First-principles data

At the r2SCAN level, Li3Si9B36C (space group R3m, no. 160) shows an average QTAIM charge of Li of 0.91 e, an average QTAIM charge of Si of 1.21 e, an average QTAIM charge of B of -0.31 e and an average QTAIM charge of C of -2.44 e.
At the r2SCAN level, the yttrium gold fluoride Y2Au5F21 (space group P2/c, no. 13) shows an average QTAIM charge of Y of 2.46 e, an average QTAIM charge of Au of 1.59 e and an average QTAIM charge of F of -0.61 e.
According to r2SCAN, the barium calcium palladium silicide BaCaPdSi3 (space group Fmmm, no. 69) has an average QTAIM charge of Ba of 1.22 e, an average QTAIM charge of Ca of 1.46 e, an average QTAIM charge of Pd of -1.14 e and an average QTAIM charge of Si of -0.51 e.
At the r2SCAN+U+rVV10 level, MnH2I2 (space group C2/m, no. 12) shows an average QTAIM charge of Mn of 1.22 e, an average QTAIM charge of H of -0.01 e and an average QTAIM charge of I of -0.60 e.
According to r2SCAN, the La-Co-Sn compound LaCo4Sn12 (space group Im-3, no. 204) has an average QTAIM charge of La of 1.38 e, an average QTAIM charge of Co of -0.53 e and an average QTAIM charge of Sn of 0.06 e.
At the r2SCAN level, Ca5Ga6 (space group Cmmm) shows an average QTAIM charge of Ca of 1.36 e and an average QTAIM charge of Ga of -1.13 e.
According to r2SCAN, the Au-Zn compound Au8Zn (space group I4/mmm, no. 139) has an average QTAIM charge of Au of -0.09 e and an average QTAIM charge of Zn of 0.73 e.
At the r2SCAN level, La2AgSn2 (space group P4/mbm) shows an average QTAIM charge of La of 1.34 e, an average QTAIM charge of Ag of -0.63 e and an average QTAIM charge of Sn of -1.03 e.
At the r2SCAN+U level, NaLaNiWO6 (space group P21/m, no. 11) shows an average QTAIM charge of Na of 0.90 e, an average QTAIM charge of La of 2.18 e, an average QTAIM charge of Ni of 1.39 e, an average QTAIM charge of W of 3.15 e and an average QTAIM charge of O of -1.27 e.
According to r2SCAN, the manganese cobalt ruthenium antimonide MnCoRuSb (space group F-43m, no. 216) has an average QTAIM charge of Mn of 0.70 e, an average QTAIM charge of Co of -0.08 e, an average QTAIM charge of Ru of -0.80 e and an average QTAIM charge of Sb of 0.18 e.
According to r2SCAN, the Ba-Sr-Ga compound BaSr4Ga2 (space group Cmmm, no. 65) has an average QTAIM charge of Ga of -1.63 e.
At the r2SCAN level, the lanthanum ruthenium rhodium silicide La2Ru3RhSi4 (space group P-4m2, no. 115) shows an average QTAIM charge of La of 1.60 e, an average QTAIM charge of Ru of -1.00 e, an average QTAIM charge of Rh of -1.04 e and an average QTAIM charge of Si of 0.21 e.